Calculations on PbSn4S5 [I4/mmm, #139] (+2% axial strain in the [110] direction) with DFT (PBEsol) yield a cell length a of 4.119 angstrom, a unit-cell edge length c of 28.82 angstrom, a mass density of 5.723 g/cm³, an average distance from each atom to its closest neighbor of 2.837 angstrom, a shortest S–neighbor distance in the first coordination shell of 2.818 angstrom and a maximum distance from S to its first-shell neighbors of 2.950 angstrom. Experiment gives unstrained PbSn4S5 (montesite) a density of 5.66 g/cm³ (natural, massive; species status uncertain). Calculations on Ni4TiGeO8 [F-43m, #216] with DFT (PBEsol) yield a cell length a of 8.235 angstrom, a mass density of 5.748 g/cm³, an average distance from each atom to its closest neighbor of 1.879 angstrom, a shortest Ge–neighbor distance in the first coordination shell of 1.805 angstrom and a maximum distance from Ge to its first-shell neighbors of 1.805 angstrom.